DFT results

ωB97M-V//PBE0-D3(BJ) predicts that the gas-phase reaction W(vinyl)Cl5 → WCl5 + vinyl (remark: not checked against measurements; spin-orbit coupling is treated only roughly) has a bond-breaking enthalpy at 298 K of 116.1 kJ/mol, a Gibbs free energy of reaction at 298 K and 1 bar of 65 kJ/mol, a Gibbs free energy of reaction at 500 K and 1 bar of 30 kJ/mol and a Gibbs free energy of reaction at 700 K and 1 bar of -5 kJ/mol.
DFT (r2SCAN) predicts that an In atom (with a share of the trapped electrons; neighbours O at 2.06, 2.09 and 2.24 Å; nearest metal Ga at 2.66 Å; 3.84 Å from the defect) at an O vacancy holding one H (charge -1; as H on metal; the missing O was bonded to 2 In and 1 Ga; nearest metals Ga at 1.7 Å, In at 2.1 Å, Zn at 2.7 Å, In at 3.4 Å and Zn at 3.5 Å) in amorphous In-Ga-Zn oxide (In:Ga:Zn = 4:2:3) (remark: a learned potential made the glass; it may ionize in a larger cell; metals trap two of the electrons, and in HSE06 such forms are almost never as stable as charge +1; includes a lasting rearrangement of the glass) has a s-electron gain inside the atomic sphere vs. the same atom with no defect of 0.20.
rev-vdW-DF2 gives the band of the antisymmetric C-H stretch of CH3 bonded to Si (4 modes per cell) at the reacting site after the step N-H* + SiMe2(NMe2)2 → N-SiMe2(NMe2)* + HNMe2 on β-Si3N4(0001) with 6.0 NH2/nm² and 6.0 NH/nm² (1.5 nm² cell) (remark: such values missed their lab check in r2SCAN+rVV10; the product may have lower forms) a mean harmonic wavenumber weighted by IR intensity of 3003 cm⁻¹.
DFT (r2SCAN) gives Al migration by the interstitial mechanism in TiB2 in P6/mmm a q_Bader(Al) at the transition state of 1.89 e, a local magnetic moment on Al in the transition state of 0.0 μ_B, a saddle-point relaxation volume of 18.2 Å^3, a shortest Al–B separation in the transition-state geometry of 1.95 Å and a shortest Al–Ti separation in the transition-state geometry of 2.10 Å.
harmonic transition-state theory on RPBE//rev-vdW-DF2 gives the reaction TiNBr* + H* → TiN* + HBr* on N/Ti-terminated TiN(100) (remark: freeing the products takes more than this barrier; only an estimate, as no saddle converged; a reactant or product has no intact minimum) a log10(kf/s⁻¹) at 200 °C, per site at unit coverages of -10.6, a log10(kf/s⁻¹) at 300 °C, per site at unit coverages of -6.5 and a log10(kf/s⁻¹) at 400 °C, per site at unit coverages of -3.6.
LDA on r2SCAN+rVV10 geometries predicts that a vacuum-separated Hf0.5Zr0.5O2 (010) slab containing 6 cation planes and constructed from the non-centrosymmetric orthorhombic structure (space group Pca2_1) (polar axis c, Hf and Zr in alternate planes, with 3 H2O taken up on each face per 27 Å² cell) (remark: not checked against measurements; some molecules are loosely bound and turn easily; sensitive to the arrangement of H) has an absolute vacuum-level difference between the two surfaces of 0.01 eV.
rev-vdW-DF2 predicts that Al(CH3)2Br(a) → Al(CH3)2(a) + Br(a) on the W(110) facet (remark: this method missed its lab check; no saddle was found on the path; a reactant or product has no intact minimum) has a peak energy of the proposed reaction pathway with respect to the gaseous reactant of -2.46 eV.
DFT (r2SCAN) gives mode I cleavage on (0001) in ZrB2 in P6/mmm (AlB2-type structure, cut between atomic planes 1.78 Å apart, with Zr outermost on one side and B on the other) (remark: r2SCAN probably overstates the clean faces' magnetism) a rigid decohesion energy at an opening of 1.05 Å of 4.042 J m-2, a rigid decohesion energy at an opening of 1.4 Å of 5.408 J m-2, a rigid decohesion energy at an opening of 1.9 Å of 6.814 J m-2, a rigid decohesion energy at an opening of 2.6 Å of 7.694 J m-2, a rigid decohesion energy at an opening of 3.6 Å of 8.054 J m-2 and an ideal work of separation (rigid, fully separated) of 8.252 J m-2.
optB88-vdW//rev-vdW-DF2 gives the elementary step AlClF* + * → AlCl* + F* on RuAl(100) with Al termination (remark: this method puts whole depositions too far uphill) a reaction energy with each species adsorbed separately of 0.36 eV.
ωB97M-V//ωB97X-D3(BJ) predicts that the Mo(OH)2⁻ + OH channel of dissociative attachment to Mo(OH)3 in the gas phase (remark: not checked against measurements) has a thermochemical threshold at 0 K of 3.61 eV.
r2SCAN + SOC + Boltzmann transport with a constant mean free path predicts that Ta3S2 in Aem2 (r2SCAN structure, axes c < a < b) (remark: the same calculation in r2SCAN missed its lab check; its Fermi surface is small, so slight doping could change this greatly; so anisotropic that a polycrystal's value can lie far from the mean) has an ordinary RH (B ∥ a, B → 0, 295 K) of 199 ×10⁻¹⁰ m³/C, an ordinary RH (B ∥ b, B → 0, 295 K) of 62.1 ×10⁻¹⁰ m³/C, a low-field ordinary Hall coeff. (295 K, B ∥ c, n-type negative) of -153 ×10⁻¹⁰ m³/C and a direction-averaged ordinary low-field Hall coefficient RH at 295 K (negative for electrons) of 35.8 ×10⁻¹⁰ m³/C.
r2SCAN-D4//ωB97X-D3(BJ) predicts that gaseous GaMe2(NEtMe) (name: (ethylmethylamido)dimethylgallium) (remark: not checked against measurements; the ion is at best metastable) has an EA (adiabatic) of -0.05 eV and an anion vertical electron detachment energy (VEDE) of 0.68 eV.
r2SCAN+rVV10//rev-vdW-DF2 predicts that the reaction CH2CCH* + O* → CHCCH* + OH* on Ru(10-11) (remark: the same calculation in rev-vdW-DF2 missed its lab check) has an ETS − EIS, with the reactants adsorbed separately as the initial state of 1.53 eV.
rev-vdW-DF2 gives OH adsorbed on the TiSi2 (131) facet terminated by silicon and titanium (C54 structure, a axis shortest, c axis longest) a minimum adsorbate–surface O–Ti distance of 1.80 Å and an O–H bond distance in the adsorbate of 0.96 Å.
r2SCAN+rVV10 predicts that NEt3 adsorbed on bare θ-TaN(0001), ending in Ta (coverage 1.12 per nm², intact) (remark: the surface is metastable, as it has a lower form) has a net atoms-in-molecules (Bader) charge on the adsorbate of -0.17 e and an adsorption-induced work function change of -1.88 eV.
LAK on r2SCAN geometries gives an O atom (bonded to 3 Ga; 2.64 Å from the defect) at an O vacancy (charge +2; the missing O was bonded to 1 In, 2 Ga and 1 Zn; nearest metals Ga at 2.3 Å, In at 2.4 Å, Ga at 2.5 Å, Ga at 2.8 Å and Zn at 2.9 Å) in amorphous InGaZnO4 (remark: such values missed their lab check; a learned potential made the glass) a ¹⁷O C_Q of 5.57 MHz.
scalar-relativistic Hartree-Fock predicts that a neutral He atom interacting with a neutral Sr atom in vacuum (lowest electronic state found, head-on collision, by centre-of-mass energy) (remark: not checked against measurements) has a minimum internuclear distance at a collision energy of 1000 eV of 0.2493 Å and a minimum internuclear distance at a collision energy of 3000 eV of 0.1414 Å.
DFT-PBEsol gives an O(i) center in AlN (charge +1, 1 unpaired electron) an O–N distance to the 2nd nearest N atom of 2.49 Å and a bond-stretching force constant between oxygen and its 2nd closest nitrogen atom of 3.6 eV/Å².
r2SCAN-D4/SMD//B3LYP-D4 predicts that the splitting of the germanium–hydrogen bond of Ge(GeH3)2(SiH3)–H (a cluster mimicking SiGe) by the OH⁻ anion in water (3 further explicit waters, etchant at 1 mol/L, direct path with no adduct) (remark: this method missed its lab check) has a relative Gibbs energy of the pre-reactive complex (25 °C, separated reactants as zero) of 31.9 kJ/mol, a ΔG(INT) relative to isolated reactants (bond cleaved, new group on central atom, T = 25 °C) of 112.1 kJ/mol, a ΔG of TS2 vs. separated reactants (H transfer, 25 °C) of 107.6 kJ/mol and a G(product complex) − G(separated reactants) at 25 °C of 17.3 kJ/mol.
hybrid DFT (HSE06) gives an adatom of H on the Se face on free-standing monolayer MoSSe (Janus 2H) a thermodynamically stable charge state with the Fermi level at mid-gap of 0.00 e, a q_max (stable charge states) of 1 e and a most negative stable charge state of -1 e.
r2SCAN-D4/SMD//B3LYP-D4 with no outer waters gives the aqueous conversion of [NbO(H3SiO4)(OH)2(H2O)2] (distorted octahedral, singlet, ligand bound by 1 O, protonated at O ×3) to [NbO(H3SiO4)(OH)2(H2O)] (trigonal bipyramidal, singlet, ligand bound by 1 O, protonated at O ×3) (balanced by liquid water; ligand, in any protonation state: silicate) (remark: not checked against measurements) a standard free energy change ΔG° at 25 °C of 8.4 kJ/mol.
HSE06//r2SCAN+rVV10 predicts that α-cristobalite SiO2(101) with 4.9 single silanols per nm², after adsorbing 1.2 HCl per nm² (1.63 nm² cell) has a HOMO level of the slab relative to vacuum of -7.99 eV and a conduction band minimum of the slab relative to vacuum of -1.61 eV.
ωB97M-V/C-PCM//B3LYP-D4 gives the aqueous cleavage of the Sn-N bond of Sn(OH)3-NHSn(OH)3 (a cluster model of the oxidised surface of a nitride of Sn) by HCl (3 further explicit waters, etchant at 1 mol/L, its parts already together, a path on which the metal first binds the new group) (remark: this method missed its lab check; the change with temperature is unreliable; the metal has fewer neighbors than in many solids, so may react far more easily than its film; the metal may hold too few waters; ωB97M-V's barriers on metals are below measured ones; forms with a further bridge, which can be much lower, were left out) a log₁₀(k_TST/s⁻¹) per bond (80 °C, [preassociated etchant] = 1 M) of 4.9.
PW6B95-D3(BJ)//ωB97X-D3(BJ) gives the gas-phase reaction Hf(CH3)2Cp2 + Si(OH)(CH3)(OSiH3)2 → Hf(OSi(CH3)(OSiH3)2)(CH3)2Cp + CpH (second reactant: a molecular model of a silanol beside a methyl; surface modeled: a low-k organosilicate) (remark: not checked against measurements) a molar reaction enthalpy ΔrH at T = 298 K of -11.3 kJ/mol.